DFT results

compound, symmetry, theory, static relative permittivity
PbCs2F6, P-3m1, DFT-r2SCAN, 7